{"formula": "methylated silica glass (SiCOH) with three Si atoms for every two methyl groups (simulation cell Si₂₇C₁₈O₄₅H₅₄)", "case": "one CO molecule, at the bottleneck of one simulation cell, centered 2.22 Å from the nearest atom of the unperturbed glass, shortest guest–host contact C···H 2.38 Å", "xc": "rev-vdW-DF2 on r2SCAN+rVV10 geometries", "remark": "not checked against measurements; the glass is a bond-switching model; a lower path may be missing; the top is approximate, as no saddle converged", "gas permeation barrier, taken as the maximum insertion energy along the easiest path through the glass with respect to the free gas [eV]": 0.06, "energy barrier for diffusion along the easiest path through the glass (highest point minus lowest-energy site) [eV]": 0.34}
{"formula": "a-SiO₂ after densification", "case": "one CH4 molecule, single-cell bottleneck in a ring containing 10 silicon and 10 oxygen atoms, center-to-nearest-atom distance 2.04 Å in the pristine glass, closest approach 2.18 Å between H and O", "xc": "PBE0-D3(BJ) on r2SCAN+rVV10 geometries", "remark": "not checked against measurements; the glass is a bond-switching model", "gas permeation barrier, taken as the maximum insertion energy along the easiest path through the glass with respect to the free gas [eV]": 1.99, "energy barrier for diffusion along the easiest path through the glass (highest point minus lowest-energy site) [eV]": 2.19}